{"compound": "CaAg2F4(241)", "space_group": "#65", "system": "outermost layer 2 F, subsurface CaAg2, from the bulk band edges", "method": "HSE06 hybrid DFT", "CBM depth below vacuum [eV]": 4.31}
{"compound": "CoFeB", "space_group": "#140", "system": "random solid solution", "method": "r2SCAN meta-GGA", "mean absolute spin magnetic moment within Fe atomic spheres [μ_B]": 2.49, "mean absolute spin magnetic moment within Co atomic spheres [μ_B]": 1.45, "mean absolute spin magnetic moment within B atomic spheres [μ_B]": 0.12}
{"compound": "monoclinic ZrO2", "space_group": "P21/c", "system": "Mg on Zr's site next to Si on Zr's site", "method": "HSE06 hybrid DFT", "net magnetic moment of the defect with charge -2 [μ_B]": 0}
{"compound": "Ca2TeO5", "space_group": "C2/c", "system": "(11-2) surface, ending in O over 2 O", "method": "r2SCAN meta-GGA", "filled surface-state level above E_v [eV]": 0.38, "energy of the lowest unoccupied surface state below the CBM [eV]": 0.12, "half the trace of the surface stress tensor (tensile positive) [N/m]": 2.1}